DFT results

Crystal, Case, Theory, Remark, Result
α-cristobalite SiO2(101) with 4.9 single silanols per nm², "reaction O-H* + BCl3 → O-BCl2* + HCl (first ligand exchange), 1.63 nm² cell", transition-state theory on r²SCAN+rVV10, this method missed its lab check on barriers; a lower path may exist; other bonds change too, "log₁₀ of the first-order rate constant for reaction from the adsorbed state, in s⁻¹, at 100 °C 7.6; log₁₀ of the first-order rate constant for reaction from the adsorbed state, in s⁻¹, at 200 °C 8.6"
amorphous Si3N4 with 4.3 NH2 and 4.3 NH per nm², "etch step (*N)3Si(NH2) + HF(g) + HF(g) → (*N)3SiF + HF(g) + NH3(g) (HF replacing NH2, with a second HF as the proton's relay), at the Si that starts bonded to N at 1.72, N at 1.75, N at 1.77 and N at 1.77 Å, whose 1.72 Å bond breaks, 1.16 nm² cell", transition-state theory on r²SCAN+rVV10, "this method missed its lab check on barriers; a higher saddle may lie on the way; a proton is already shared or passed in the adsorbed state; its edge-sharing tetrahedra may be unusually reactive; one patch of a glass that a learned potential made; one site of one small amorphous model; the saddle covers only a later part of the step; the surface is metastable, as it has a lower form", base-10 logarithm of the first-order rate constant in s⁻¹ for reaction of the adsorbed reactant at 25 °C -6.3; base-10 logarithm of the first-order rate constant in s⁻¹ for reaction of the adsorbed reactant at 250 °C 2.2; base-10 logarithm of the first-order rate constant in s⁻¹ for reaction of the adsorbed reactant at 600 °C 6.8
hydrogen-terminated Si(110) surface, "reaction H* + H* → H2(g) (recombinative desorption) at two top atoms that face each other across a trough (Si-H and Ge-H), periodic surface cell, 1.25 nm²", transition-state theory on rev-vdW-DF2//r²SCAN+rVV10, r2SCAN+rVV10 missed its lab check on barriers, base-10 logarithm of the barrier-crossing rate constant in s⁻¹ at 400 °C -0.2; base-10 logarithm of the barrier-crossing rate constant in s⁻¹ at 600 °C 3.2; base-10 logarithm of the barrier-crossing rate constant in s⁻¹ at 800 °C 5.4; base-10 logarithm of the barrier-crossing rate constant in s⁻¹ at 1000 °C 6.8
H/Si(111) at a coverage of one H on every top-layer Si atom, "etch step (*Si)2SiI2 → the surface without it + SiI2(g) (SiI2 leaving; once the site has reacted with 1 HI), supercell cross-section 1.15 nm²", transition-state theory on RPBE//r²SCAN+rVV10, r2SCAN+rVV10 missed its lab check on barriers; the products lie above the transition state; the saddle may be that of another motion, log₁₀[k(25 °C)/s⁻¹] for the barrier-crossing step -15.0; log₁₀[k(250 °C)/s⁻¹] for the barrier-crossing step -2.6; log₁₀[k(600 °C)/s⁻¹] for the barrier-crossing step 4.0
bare Au(111) facet, "reaction SiH4 → SiH3* + H* (dissociative adsorption), periodic surface cell, 1.16 nm²", transition-state theory on rev-vdW-DF2//r²SCAN+rVV10, r2SCAN+rVV10 missed its lab check on barriers, "log₁₀ of the first-order rate constant for reaction from the adsorbed state, in s⁻¹, at 300 °C 7.5; log₁₀ of the first-order rate constant for reaction from the adsorbed state, in s⁻¹, at 400 °C 8.1"
"Ge(100)-(2×1), with one H on each dimer atom", "reaction Ge-H* + Hf(NEtMe)4 → Ge-NEtMe* + HfH(NEtMe)3 (ligand's swap with surface hydrogen), 1.28 nm² cell", transition-state theory on rev-vdW-DF2//r²SCAN+rVV10, not checked against measurements; crowded by its periodic images; the products lie above the transition state, "log₁₀ of the first-order rate constant for reaction from the adsorbed state, in s⁻¹, at 100 °C 0.6; log₁₀ of the first-order rate constant for reaction from the adsorbed state, in s⁻¹, at 200 °C 3.1; log₁₀ of the first-order rate constant for reaction from the adsorbed state, in s⁻¹, at 300 °C 4.8; log₁₀ of the first-order rate constant for reaction from the adsorbed state, in s⁻¹, at 400 °C 6.0"
bare Cu2O(111), "reaction TiCl4 → TiCl3* + Cl* (dissociative adsorption), slab area 1.24 nm² per cell", transition-state theory on RPBE//r²SCAN+rVV10, r2SCAN+rVV10 missed its lab check on barriers; other bonds change too, log10 of the first-order rate constant in s⁻¹ for barrier crossing from the adsorbed state at 100 °C 8.6; log10 of the first-order rate constant in s⁻¹ for barrier crossing from the adsorbed state at 200 °C 9.6; log10 of the first-order rate constant in s⁻¹ for barrier crossing from the adsorbed state at 300 °C 10.2; log10 of the first-order rate constant in s⁻¹ for barrier crossing from the adsorbed state at 400 °C 10.7
AlN(10-10) with adsorbed NH2 (one per top Al) and H (one per top N), "reaction N-AlMe2* + NH2 → N-AlMe(NH2)* + Me (ligand's substitution by a radical; following N-H* + AlMe3 → N-AlMe2* + CH4; the grafted Al is bonded to one N and one NH2 of the surface), periodic surface cell, 0.93 nm²", transition-state theory on HSE06-D3(BJ)//r²SCAN+rVV10, not checked against measurements, "log₁₀ of the first-order rate constant for reaction from the adsorbed state, in s⁻¹, at 300 °C 2.7; log₁₀ of the first-order rate constant for reaction from the adsorbed state, in s⁻¹, at 400 °C 4.2"